Calculated properties

When an isolated Ru adatom on Ru(0001) with 0.25 ML of Pb substituted into the surface layer is calculated with RPBE (remark: the same calculation in r2SCAN+rVV10 missed its lab check on metal adatoms; the adatom is metastable, as it's lower once it enters or rearranges the surface; the added element's arrangement is assumed), the atomic adsorption energy with respect to the isolated atom (negative means binding) is -4.598 eV.
When H/Cu(111) (single adatom) is calculated with r²SCAN+rVV10 (remark: not checked against measurements), the atomic adsorption energy with respect to the isolated atom (negative means binding) is -2.658 eV.